Calculated properties

transport of a substitutional Mg atom with an accompanying vacancy on the Ru sublattice along the Σ3 (112)[1-10] symmetric tilt grain boundary of CsCl-prototype RuAl was studied in DFT (PBEsol) (remark: not checked against measurements), where its migration barrier E_m, [1-10] direction equals 2.69 eV, its migration barrier E_m, [11-1] direction equals 3.75 eV, its excess migration barrier over bulk for the easiest direction equals 0.23 eV and its migration barrier in the easiest direction minus the bulk's, plus the segregation energy equals -0.75 eV.

The band of the C-C stretch of CH bonded to two C and Hf (the lower in wavenumber of 2 such; 2 modes per cell) at the reacting site after the step O-H* + HfCp2Me2 → O-Hf(C5H5)2Me* + CH4 on α-cristobalite SiO2(101) with 4.9 single silanols per nm² (1.6 nm² cell) was studied in rev-vdW-DF2 (remark: such values missed their lab check in r2SCAN+rVV10; the product may have lower forms), where its intensity-weighted ⟨ν̃_harm⟩ equals 1128 1/cm.

the dissociation of adsorbed CH3CH2OH into adsorbed CH2CH2OH and H on Cl-precovered Ru(0001) (5.9 Cl atoms per nm²) (supercell area of 1.02 nm²) was studied in r2SCAN+rVV10//rev-vdW-DF2 (remark: the same calculation in rev-vdW-DF2 missed its lab check on clean surfaces' barriers; the barrier may be too high, as the path starts above the reactants' lowest state; any barrier to entering the layer is left out), where its apparent activation energy relative to the gas-phase reactant equals -0.34 eV.

F on O's site next to Sc on Hf's site in HfO2 (Pca21) (in its lowest form at each charge) was studied in hybrid DFT (HSE06) (remark: not checked against measurements), where its minimum principal component of the elastic dipole tensor, charge state -2, Fermi level at the valence band maximum (positive for expansion) equals -0.1 eV, its intermediate principal double-force moment of the defect (elastic dipole, positive = expansive), charge -2, Fermi level at the top of the valence band equals 4.7 eV and its largest principal value of the elastic dipole tensor in charge state -2 with the Fermi level at the VBM (positive for lattice expansion) equals 17.5 eV.

Within rev-vdW-DF2//r2SCAN+rVV10, hexafluoroacetylacetone (enol) adsorbed on fluorinated bixbyite In2O3(111), with 3.4 bridging F per nm² (coverage 0.56 per nm², intact) (remark: not checked against measurements; at best metastable, as a reacted form is lower in r2SCAN+rVV10; a bond of the surface opens) is found to have a binding energy to the surface (negative if bound) of -0.97 eV.

Within DFT (r2SCAN), a Cu-on-Zn substitution in orthorhombic ordered Mg0.5Zn0.5O (#26) (atomically ordered alloy) is found to have a nearest-neighbor Cu-O distance (charge state +1) of 1.91 Å, a Δr(Cu) from the lattice site, q = +1 of 0.07 Å, a nearest-neighbor Cu-O distance (charge state 0) of 1.92 Å, a Δr(Cu) from the lattice site, q = 0 of 0.06 Å, a nearest-neighbor Cu-O distance (charge state -1) of 2.04 Å and a Δr(Cu) from the lattice site, q = -1 of 0.10 Å.

An O atom (bonded to 2 Ga and 1 Zn; 3.23 Å from the defect) at an O vacancy holding one H (charge -1; as H on metal; the missing O was bonded to 2 Ga and 1 Zn; nearest metals Ga at 1.9 Å, Zn at 2.1 Å, Ga at 2.6 Å, Zn at 3.0 Å and Zn at 3.1 Å) in a-Ga-Zn-O (cation ratio Ga:Zn = 1:1) was studied in LAK on r2SCAN geometries (remark: such values missed their lab check; a learned potential made the glass; metals trap two of the electrons), where its NQCC C_Q for ¹⁷O equals 4.30 MHz.

The band of the C-H stretch of CH2 bonded to two C (the lower in wavenumber of 2 such; one mode per cell) at the reacting site after the step Ru(chd)(CO)3 → Ru(chd)(CO)2* + CO (chd = 1,3-cyclohexadiene) on β-Si3N4(0001) with surface densities of 6.0 nm⁻² for NH2 and 6.0 nm⁻² for NH (1.5 nm² surface cell) was studied in DFT (PBEsol) (remark: the product may have lower forms), where its avg. bond length (stretching bonds) equals 1.110 Å.

Within DFT (r2SCAN), Al on Ga's site next to a vacancy of Ga in wurtzite GaN (P63mc) (charge -1, C1 symmetry, local vibrational mode: the 3rd highest of 5, in a phonon gap) is found to have a modal KE fraction (nearby N, higher value of 2) of 0.31, a fraction of the mode's kinetic energy localized on the defect's Al atom of 0.23, a mode KE fraction on one nearby Ga of 0.06, a mode kinetic energy fraction on N at 1.90 Å from the defect's Al of 0.03, a mode kinetic energy fraction on N at 1.81 Å from the defect's Al of 0.02 and a mode kinetic energy fraction on N at 1.91 Å from the defect's Al of 0.02.

gaseous Ru(allyl)2(cod) (name: bis(allyl)(1,5-cyclooctadiene)ruthenium) was studied in binary-encounter-Bethe (BEB) theory on G0W0 levels//ωB97X-D3(BJ) (remark: not checked against measurements), where its total electron-impact ionization cross section at 50 eV equals 45.5 Å², its total electron-impact ionization cross section at 70 eV equals 47.3 Å², its total electron-impact ionization cross section at 100 eV equals 45.5 Å², its total electron-impact ionization cross section at 200 eV equals 35.6 Å², its total electron-impact ionization cross section at 500 eV equals 20.7 Å² and its total electron-impact ionization cross section at 1000 eV equals 12.5 Å².

acid-mediated (H3O⁺) hydrolytic scission of the Si–O bond in aqueous SiF3-OTi(OH)3 (a molecular model of titanium silicate) (3 added explicit waters, c(etchant) = 1 mol/L, along the associative path) was studied in LC-ωPBE-D3(BJ)/SMD//B3LYP-D4 (remark: this method missed its lab check; the change with temperature is unreliable; the metal has fewer neighbors than in many solids, so may react far more easily than its film; the metal may hold too few waters; forms with a further bridge, which can be much lower, were left out), where its log10 k (Eyring, per bond, k in s⁻¹, 80 °C, 1 M etchant) equals 5.7 and its log10 k (Eyring, per bond, k in s⁻¹, 160 °C, 1 M etchant) equals 5.1.

Carbon trapped by the titanium vacancy in cubic RuTi (#221) (C coordinated by 4 Ru and 1 Ti) was studied in DFT (r2SCAN), where its energy quantum of the softest of the three localised carbon vibrations with the host held fixed equals 48 meV, its C LVM energy (middle of 3 modes, fixed host) equals 51 meV and its highest vibrational mode energy ħω of C (host atoms fixed) equals 51 meV.

An N atom (bonded to 2 H and C, and to Al of the surface) of intact adsorbed EtNH2 on non-crystalline Al2O3 carrying 7.2 OH per nm² of surface (coverage 0.90 × 10¹⁴ cm⁻²) was studied in PBEsol ΔSCF on r2SCAN+rVV10 geometries (remark: not checked against measurements; one small patch, and a learned potential made the glass; the surface is metastable, as it has a lower form), where its core-level N 1s binding-energy shift (relative to N bonded to 2 H and C in gaseous EtNH2) equals 1.04 eV.

cubic niobium (#229) (shear plane (112), shear direction [11-1], remaining stresses zero) was studied in DFT (r2SCAN) (remark: the structure may change to another form before the highest stress; past the first instability in r2SCAN), where its interatomic distance of the Nb-Nb neighbours stretched most by the load at 31.5% strain in shear equals 3.381 Å, its interatomic distance of the Nb-Nb neighbours stretched most by the load at 35% strain in shear equals 3.439 Å, its interatomic distance of the Nb-Nb neighbours stretched most by the load at 38.5% strain in shear equals 3.501 Å, its interatomic distance of the Nb-Nb neighbours stretched most by the load at 42% strain in shear equals 3.558 Å, its interatomic distance of the Nb-Nb neighbours stretched most by the load at 43.8% strain in shear equals 3.588 Å and its interatomic distance of the Nb-Nb neighbours stretched most by the load at 45.5% strain in shear equals 3.492 Å.

Within RPBE//r2SCAN+rVV10, the reaction H(g) → H(surface) on initially bare 4H-SiC(11-20) after adsorption of 22.4 H per nm² (1.07 nm² supercell) (remark: r2SCAN+rVV10 missed its lab check on metals; a rebuilt layer, which a real surface needn't reach) is found to have an average reaction energy from zero to this coverage of -2.96 eV.

the breaking of the Sn-O bond by aqueous F⁻ in tin silicate modeled as the cluster Sn(OH)3-OSi(OH)3 (3 added explicit waters, c(etchant) = 1 mol/L, via initial addition of the new group to the metal) was studied in ωB97M-V/SMD//B3LYP-D4 (remark: this method missed its lab check; includes the metal's uptake of water; the metal may hold too few waters; forms with a further bridge, which can be much lower, were left out), where its electronic energy of the pre-reaction complex with respect to the separated reactants equals -141.1 kJ mol⁻¹.

the gas-phase protolysis ZrClI3 + HI → ZrI4 + HCl was studied in PBE0-D3(BJ)//ωB97X-D3(BJ) (remark: the same calculation in ωB97M-V missed its lab check on activation energies), where its ΔH‡ (298 K, singlet path, vs. separated reactants) equals 20.6 kJ mol⁻¹.

An In atom (bonded to 6 O; 2.72 Å from the defect) at interstitial H (charge -1; as a hydroxyl; nearest metals Zn at 2.4 Å, Zn at 2.4 Å, Zn at 2.4 Å, Ga at 2.6 Å and In at 2.7 Å) in amorphous InGaZnO_x (In/Ga/Zn molar ratio 5/1/6) was studied in DFT (r2SCAN) (remark: not checked against measurements; a learned potential made the glass; it may ionize in a larger cell; metals trap two of the electrons, and in HSE06 such forms are almost never as stable as charge +1; includes a lasting rearrangement of the glass; without the cell's charged background, about 0.2 eV higher per unit of positive charge; with the core hole its sign may differ), where its initial-state contribution to the In 1s binding energy shift from the average over In atoms in the defect-free film equals -0.30 eV and its initial-state In 1s core-level binding energy shift relative to the same atom in the defect-free structure equals -0.05 eV.

the gas-phase ligand exchange MoO2(acac)2 + SiH2I2 → MoO2(acac)I + SiH2IOC(CH3)(CHC(CH3)(O)) (acac: acetylacetonate) was studied in PW6B95-D3(BJ)//ωB97X-D3(BJ) (remark: not checked against measurements), where its Δ_rH(298 K) equals 13.8 kJ mol⁻¹.

the N_O defect in a-Ga-Zn-O (Ga/Zn = 5/1) (Ga–O bond distances of 1.84, 1.86 and 2.01 Å at this oxygen site before the defect is introduced) was studied in HISS (remark: a learned potential made the glass; not checked against measurements, and a related check on crystals missed; a single hole may be bound too weakly; one site in one model; may include the glass's own relaxation; includes a lasting rearrangement of the glass), where its effective Hubbard correlation energy U of the defect equals 1.10 eV.

Within ωB97X-D3(BJ), the transition state for gas-phase ligand exchange between MoO2Cl2 and SiF4 to give MoO2ClF and SiClF3 (on the singlet potential energy surface) is found to have a Si-Cl distance (forming bond) of 2.30 Å and a Si–Cl Mayer bond order (forming bond) of 0.65.

Within harmonic transition-state theory on rev-vdW-DF2, Zn(C2H5)2* → Zn(C2H5)* + C2H5* on Ir(111) with 4.8 C2H5/nm² preadsorbed (supercell area of 1.03 nm²) (remark: this method missed its lab check on clean surfaces' barriers; may be too fast, as any rise to the separated fragments isn't counted) is found to have a log₁₀ of the reaction probability per gas-surface collision at 300 °C, without blocking by the layer of -1.2.

Within ωB97M-V//r2SCAN+rVV10, the reaction Zr* + 4 CH3OH(g) → Zr vacancy holding 4 H + Zr(OCH3)4(g) at a top Zr atom (originally bonded to 6 O) on uncovered monoclinic ZrO2 (-111) (1.33 nm² supercell) (remark: r2SCAN+rVV10 missed its lab check on which materials etch) is found to have an overall ΔE per removed atom of -0.44 eV.

Within PBEsol on r2SCAN geometries, a Mn interstitial defect in trigonal diniobium nitride (#162) (remark: not checked against measurements; it pushes an atom of N off its site) is found to have an E_sol(Mn) vs. bulk Mn of 4.53 eV.

dissociation of adsorbed CH3CCH2 into CH3CCH* and H* on Al-terminated Ni2Al3(10-11) was studied in harmonic transition-state theory on rev-vdW-DF2 (remark: this method missed its lab check on barriers), where its base-10 logarithm of the forward reaction rate constant in s⁻¹ at 200 °C equals 8.3, its base-10 logarithm of the forward reaction rate constant in s⁻¹ at 300 °C equals 9.1, its base-10 logarithm of the forward reaction rate constant in s⁻¹ at 400 °C equals 9.8 and its log10(k_rev/s⁻¹) at 300 °C, per site at unit coverages equals 4.8.

Within r2SCAN+rVV10, rhodium cluster (n = 5) on a bare monoclinic-phase ZrO2(-111) substrate (non-reacted adsorption configuration) (remark: this method missed its lab check) is found to have a flat-lying to heaped or upright conversion energy of -1.08 eV.

A Ga atom (bonded to 5 O at 1.85 to 2.01 Å) in a-Ga-Zn-O (cation ratio Ga:Zn = 2:1) (undefected host, quenched structure no. 6) was studied in HSE06 on r2SCAN geometries (remark: such values missed their lab check; a learned potential made the glass), where its ⁷¹Ga QCC (C_Q) equals -9.6 MHz.

An ordered monolayer of the thiol C4H10S (R-SH → RS* + ½ H2, R = butyl) on Al(111) (clean surface) (2-molecule cell, 4.15 molecules/nm²) was studied in optB88-vdW on rev-vdW-DF2 geometries (remark: this kind of calculation missed its lab check; such changes were mostly too negative; noisy by about 0.05 eV; a thicker slab binds a little more weakly), where its ΔWF upon coating equals -0.79 eV.

A Zn atom (bonded to 4 O; 3.78 Å from the defect) at an O vacancy holding one H (charge -1; as H on metal; the missing O was bonded to 2 Ga and 1 Zn; nearest metals Zn at 1.8 Å, Ga at 1.9 Å, Ga at 2.1 Å, Zn at 2.7 Å and Ga at 3.4 Å) in a-Ga-Zn-O (cation ratio Ga:Zn = 1:2) was studied in DFT (r2SCAN) (remark: not checked against measurements; a learned potential made the glass; metals trap two of the electrons, and in HSE06 such forms are almost never as stable as charge +1; without the cell's charged background, about 0.2 eV higher per unit of positive charge; with the core hole its sign may differ), where its initial-state contribution to the Zn 1s binding energy shift from the average over Zn atoms in the defect-free film equals 0.43 eV and its initial-state Zn 1s core-level binding energy shift relative to the same atom in the defect-free structure equals -0.01 eV.

the Ga interstitial defect in hydrogenated amorphous silicon nitride with excess Si (SiN:H, 13 at.% H) (+1 charge state, Fermi level at the middle of the gap, averaged over supercells using the most stable site in each) was studied in DD-PBE0 on r2SCAN geometries (remark: not checked against measurements; the glass is a bond-switching model), where its insertion energy relative to an isolated Ga atom equals -1.32 eV.

Within ωB97X-D3(BJ), the oxygen atom transfer TS, IrH(PF3)3 + N2O → IrH(O)(PF3)3 + N2, in the gas phase (on the singlet potential energy surface) is found to have a N···O separation in the bond undergoing cleavage of 1.56 Å, a Mayer bond order of the breaking N–O bond of 0.63, an Ir-O distance (forming bond) of 2.05 Å and an Ir–O Mayer bond order (forming bond) of 0.59.

Within harmonic transition-state theory on r2SCAN+rVV10//rev-vdW-DF2, the reaction Pt(CH3)2(CO)2* → Pt(CH3)(CO)2* + CH3* on Si-terminated PtSi(011) (axes b < a < c) precovered with 5.7 Cl per nm² (1.58 nm² cell) (remark: the same calculation in rev-vdW-DF2 missed its lab check on clean surfaces' barriers; may be too fast, as any rise to the separated fragments isn't counted) is found to have a log₁₀ of the reaction probability per gas-surface collision at 300 °C, without blocking by the layer of -18.2.